compound; symmetry; system; method; remark; result
InGaZnO4; P2/m, no. 10; substitutional Sn on the Ga site adjacent to a Ga vacancy defect, cation-ordered structure, total magnetic moment 1 μB for q = -1 and 0 μB for q = -2; HISS; "one charge is never the lowest (negative U); this method missed its lab check"; "transition level above valence band (-1/-2) 1.85 eV; transition level below conduction band (-1/-2) 2.19 eV"
Si_Mo with an adjacent S vacancy in freestanding single-layer 2H-MoS2; -; -; HSE06; such values missed their lab check; "transition level above valence band (+1/0) 0.24 eV; transition level below conduction band (+1/0) 1.98 eV; transition level relative to the vacuum level (+1/0) -6.13 eV; transition level above valence band (0/-1) 1.54 eV; transition level below conduction band (0/-1) 0.68 eV; transition level relative to the vacuum level (0/-1) -4.83 eV"
baddeleyite (ZrO2); -; substitutional Pt on the Zr site, net magnetization 1 μB (q = +1), 0 μB (q = 0); HSE06; -; "transition level above valence band (+1/0) 0.89 eV; transition level below conduction band (+1/0) 4.40 eV"
GaAs; -; substitutional Be on the Ga site adjacent to an As vacancy defect, μ_tot(q = 0) = 0 μB, μ_tot(q = -1) = 1 μB, q = 0 in a metastable atomic configuration; HSE06; one charge is never the lowest (negative U); "transition level above valence band (0/-1) 1.11 eV; transition level below conduction band (0/-1) 0.24 eV"
free-standing single layer of 1T-ZrSe2 with one adsorbed palladium atom; -; -; dielectric-dependent range-separated hybrid r²SCAN; "its spin or shape changed in this method; such values missed their lab check"; "transition level above valence band (+2/0) -0.01 eV; transition level below conduction band (+2/0) 1.83 eV; transition level relative to the vacuum level (+2/0) -6.51 eV"
4H-SiC; P63mc, no. 186; substitutional Ga on the Si site adjacent to a H interstitial, quasi-cubic Si site, spin moment 1 μB in charge state -1 and 0 μB in charge state -2; r2SCAN; "one charge is never the lowest (negative U); the pair isn't bound at some charges; this method missed its lab check"; "transition level above valence band (-1/-2) 1.23 eV; transition level below conduction band (-1/-2) 1.37 eV"
ordered Mg0.5Zn0.5O; Pmc21, no. 26; substitutional La on the Mg site, atomically ordered alloy; DD-RSH-CAM + a hydrogenic model with r²SCAN's band mass; "less sure for a partly filled d or f shell; the host's gap may be too wide; this method missed its lab check"; "transition level above valence band (+1/0) 5.65 eV; transition level below conduction band (+1/0) 0.08 eV"
cubic Y2O3; -; substitutional N on the O site, net magnetization 2 μB (q = +3), 1 μB (q = +2); r2SCAN; "it has rearranged away from the named sites; one charge is never the lowest (negative U); this method missed its lab check"; "transition level above valence band (+3/+2) 0.45 eV; transition level below conduction band (+3/+2) 4.22 eV"
corundum (Al2O3); -; Mo interstitial, net magnetization 3 μB (q = +3), 2 μB (q = +2); HSE06; the same atoms are lower as another defect; "transition level above valence band (+3/+2) 2.90 eV; transition level below conduction band (+3/+2) 5.22 eV"
interstitial Co inside the layer in free-standing monolayer InSe; -; -; HSE06; "the defect holds the carrier little better than the perfect sheet does; such values missed their lab check"; "transition level above valence band (+2/+1) -0.53 eV; transition level below conduction band (+2/+1) 2.79 eV; transition level relative to the vacuum level (+2/+1) -6.96 eV"
diamond cubic Si; Fd-3m; S on Si's site next to interstitial O, net spin 0 μB at charge +2 and 1 μB at charge +1; HSE06; -; "transition level above valence band (+2/+1) 0.48 eV; transition level below conduction band (+2/+1) 0.66 eV"
wurtzite GaN; P63mc; Ca on Ga's site next to Cd on Ga's site, net spin 1 μB at charge -1 and 0 μB at charge -2, in a metastable form at charge -2; HSE06; the pair isn't bound at some charges; "transition level above valence band (-1/-2) 1.33 eV; transition level below conduction band (-1/-2) 1.88 eV"
Si2CN4; Aea2, no. 41; substitutional K on the Si site; DD-RSH-CAM; -; "transition level above valence band (+3/+1) 1.91 eV; transition level below conduction band (+3/+1) 5.55 eV; transition level above valence band (-1/-2) 3.02 eV; transition level below conduction band (-1/-2) 4.43 eV; transition level above valence band (-2/-3) 3.81 eV; transition level below conduction band (-2/-3) 3.65 eV"
ordered GeSe0.25S0.75; P-1, no. 2; Si interstitial, atomically ordered alloy; DD-RSH-CAM; "a charge may not be stable; a lower state may be missing; this method missed its lab check"; "transition level above valence band (+4/+2) 0.20 eV; transition level below conduction band (+4/+2) 1.37 eV"
MgZn3Se4; P-43m; interstitial B, an ordered alloy; DD-RSH-CAM; "a lower state may be missing; this method missed its lab check"; "transition level above valence band (+3/+1) 1.42 eV; transition level below conduction band (+3/+1) 1.95 eV; transition level above valence band (+1/0) 2.52 eV; transition level below conduction band (+1/0) 0.85 eV; transition level above valence band (0/-1) 2.83 eV; transition level below conduction band (0/-1) 0.54 eV"
β-Si3N4; -; substitutional C on the Si site, net magnetization 1 μB (q = -3), 0 μB (q = -4); HSE06; "one charge is never the lowest (negative U); it has rearranged away from the named sites; the same atoms are lower as another defect; an unsure charge correction"; "transition level above valence band (-3/-4) 5.36 eV; transition level below conduction band (-3/-4) 0.41 eV"
ζ-Nb2O5; -; Pt interstitial; G₀W₀@r²SCAN + r²SCAN relaxation energies; "a lower state may be missing; spin-orbit coupling matters here, and is left out; less sure for a partly filled d or f shell; an unsure finite-size correction; the host's gap is unsure; not converged with the cell's size; not checked against measurements"; transition level above valence band (+4/+2) 2.45 eV
ordered Hf0.5Zr0.5O2; Pc, no. 7; substitutional Zn on the Hf site, net magnetization 1 μB (q = -1), 0 μB (q = -2); HISS; "one charge is never the lowest (negative U); this method missed its lab check"; "transition level above valence band (-1/-2) 1.60 eV; transition level below conduction band (-1/-2) 4.89 eV"
an extra Sn atom in amorphous LaAlO3; -; mean over cells' lowest sites; DD-PBE0 on r²SCAN geometries; "not checked against measurements; a learned potential made the glass"; "transition level above valence band (+4/+2) 2.94 eV; transition level above valence band (+2/+1) 4.16 eV; transition level above valence band (+1/0) 4.25 eV"
Sn on B's site beside O on N's site in free-standing monolayer h-BN; -; -; rev-vdW-DF2; such values missed their lab check; "transition level above valence band (0/-1) 4.28 eV; transition level relative to the vacuum level (0/-1) -1.69 eV"
Dy2O3; Ia-3, no. 206; Ag interstitial; G₀W₀@r²SCAN + r²SCAN relaxation energies; "a lower state may be missing; the guest may have taken a host atom's site; less sure for a partly filled d or f shell; the carriers may be the host's own; the host's gap may be too narrow; not converged with the cell's size; not checked against measurements"; transition level above valence band (+1/-1) 4.49 eV
C; Fd-3m; Ag on C's site, net spin 2 μB at charge -1 and 1 μB at charge -2; HSE06; the spin is unsure; "transition level above valence band (-1/-2) 4.39 eV; transition level below conduction band (-1/-2) 0.91 eV"
zincblende ZnS; F-43m, no. 216; substitutional Ti on the Zn site, lowest-energy structure taken separately for each charge; r2SCAN; not checked against measurements; "transition level above valence band (+1/0) 1.50 eV; pressure coefficient of the transition level's height above the valence band (+1/0) -8 meV/GPa; pressure coefficient of the transition level's depth below the conduction band (+1/0) 67 meV/GPa"
titanium interstitial in amorphous AlN; -; energetically preferred site of each cell, arithmetic mean over cells; PBEsol on r²SCAN geometries; "not checked against measurements; a learned potential made the glass; an electronic state is unsure"; transition level above valence band (+2/+1) 1.18 eV